Calculated properties

Ga$_4$V$_2$Sc (I4/mmm) by PBEsol → bulk modulus 133 GPa
molybdenum monocarbide (P6$_3$/mmc) by HSE06 → bulk modulus 381 GPa
Os$_6$WNb (P-3m1) by PET-OMat-S (machine-learned potential) → bulk modulus 317 GPa
Ac$_2$SeTeF$_2$ (P-3m1) by HSE06 → bulk modulus 75 GPa
Ir$_4$MnTa$_3$ (Cmmm) by PET-OMat-S (machine-learned potential) → bulk modulus 227 GPa
Cu3Pt9Al4 (Amm2) by EAM (force field) (remark: doubtful: it relaxed to a cell whose proportions differ from the given one's by over 8%) → bulk modulus 219 GPa
SnNb$_7$ (I4/mmm) by MACE-MPA-0 (machine-learned potential) → bulk modulus 178 GPa
PbBi2O4 (C2/m) by PBEsol → bulk modulus 39 GPa
hexagonal ZnAl$_2$B$_6$ (P6/mmm, hexagonal), on the lattice of MgAl2B6 by HSE06 → bulk modulus 191 GPa
NaCl-type lanthanum monosulfide, keeping the ThS lattice by PBEsol → bulk modulus 126 GPa; vs measured: unstrained LaS (Fm-3m): bulk modulus 89 GPa
NiPd3Ge4 (Pm) by SevenNet-l3i5 (machine-learned potential) → bulk modulus 122 GPa
Zn$_2$SeTe (P3m1) by PET-OMAD-S (machine-learned potential) → bulk modulus 55 GPa
AgGaKFrCl$_6$ (F-43m) by PET-MAD-S 1.6 (machine-learned potential) → bulk modulus 33 GPa
Ca2ZnO3 (Immm) by HSE06 → bulk modulus 129 GPa
Al$_4$CdP$_4$Te (R3m) by PET-OMat-S (machine-learned potential) → bulk modulus 69 GPa
MoTiCN (P4/mmm) by PBEsol → bulk modulus 324 GPa
Cd$_2$Ni$_3$Pt$_3$ (Pmmm) by r2SCAN → bulk modulus 181 GPa
IrTi$_3$N (Pm-3m) by PET-OMat-S (machine-learned potential) → bulk modulus 200 GPa
Ga$_2$AgLiSe$_4$ (I-4) by MACE-MPA-0 (machine-learned potential) → bulk modulus 38 GPa
Ni$_2$RhW (I4/mmm) by PET-OMat-S (machine-learned potential) → bulk modulus 244 GPa
ZnNiY$_2$ (P4/mmm) by SevenNet-l3i5 (machine-learned potential) → bulk modulus 67 GPa
MnP-type PdSn by PBEsol → bulk modulus 118 GPa
NiPd$_3$Mn$_2$ (C2/m) by MACE-MPA-0 (machine-learned potential) → bulk modulus 135 GPa
LiRu$_5$Hf$_4$ (P4/mmm), keeping the Hf$_4$Ru$_5$Zn lattice by PBEsol → bulk modulus 175 GPa
TcCaBa$_2$O$_6$ (I4/m) by PET-OMat-S (machine-learned potential) → bulk modulus 110 GPa
zirconium oxysulfide (P4/nmm), keeping the UOS lattice by PBEsol → bulk modulus 85 GPa
zinc zirconate (R3c), keeping the ZnTiO$_3$ lattice by PBEsol → bulk modulus 272 GPa
AlTaTi$_2$ (P4/mmm) by r2SCAN → bulk modulus 132 GPa
Ga5P2AsSb2 (I-4m2), on the lattice of In5P2AsSb2 by r2SCAN → bulk modulus 20 GPa
MgCa (Pm-3m) by HSE12s+SOC → bulk modulus 25 GPa
Ca2NbBiO6 (R3) by MACE-MPA-0 (machine-learned potential) → bulk modulus 91 GPa
CuLa$_3$N$_3$ (P4/mmm) by r2SCAN → bulk modulus 121 GPa